When Co1 Ir2 W1 (space group I4/mmm, tetragonal) (spins up-down-up-down) is calculated with PBEsol, the mean nearest-neighbour distance is 2.667 Å.
We ran vdW-DF-C09 on p-chloranil (C<sub>6</sub>Cl<sub>4</sub>O<sub>2</sub>) (at 1.5 GPa) and found that its directional harmonic mean hole mass ⟨1/m<sub>h</sub>*⟩⁻¹ is 1.547 m0.
When ordered In<sub>0.25</sub>Al<sub>0.5</sub>Ga<sub>0.25</sub>P<sub>0.75</sub>Sb<sub>0.25</sub> (space group Pm, monoclinic) is calculated with HSE06, the average volume per atom is 24 Å³/atom.
When Bi2 O6 U1 (space group P-3m1, trigonal) (+3% biaxial strain in the (0001) plane) is calculated with PBEsol+SOC, the directional harmonic mean hole mass ⟨1/m<sub>h</sub>*⟩⁻¹ is 1.944 m0, the energy difference ΔE with respect to the unstrained lattice is 17.52 meV per atom and the avg. in-plane stress (+ = tension) is 6.573 GPa.
When ordered CaHf<sub>0.5</sub>Ti<sub>0.5</sub>O<sub>3</sub> (space group P4/mcc, tetragonal) is calculated with G0W0+BSE, the binding energy E<sub>bind</sub> of the lowest momentum-direct exciton is 0.808 eV, the excitation energy of the lowest-lying bright excitonic state is 4.229 eV and the refractive index n at 589 nm with electron-hole interaction is 2.189.
We ran MACE-MPA-0+D3(BJ) (machine-learned potential) on O3 Pt1 Sr1 (space group Cmcm, orthorhombic) (remark: without LO-TO splitting) and found that its maximum zone-center phonon frequency (no LO-TO splitting) is 558 cm^-1.
When Cu1 Fe1 Rh1 (space group P4/nmm, tetragonal) is calculated with MACE-MPA-0 (machine-learned potential), the average volume per atom is 13 Å³/atom.
When Na4SrTe2F2 (space group P4/mmm) (at 2 GPa) is calculated with r2SCAN+D3(BJ), the computed lowest direct band-gap energy E<sub>dir</sub> is 0.736 eV.